First-principles data

MEAM (force field) run on orthorhombic Co20FeMnNi2 in Amm2, No. 38 finished: bulk modulus B = 202 GPa
PET-OMat-S (machine-learned potential) run on tetragonal CuRh5Ti4 in P4/mmm, No. 123, Au(Cu), substituted fraction x = 1/4 finished: substitutional energy = 0.27 eV
DFT (r2SCAN) run on BeCN2 in I-42d finished: atomic volume = 9.4 Å^3/atom
optB88-vdW run on monoclinic ordered InP0.6As0.4(100) surface in C2, No. 5, 9.4 Å thick film (remark: doubtful: it includes the strain energy of another functional's geometry) finished: γ_surf = 0.82 J/m^2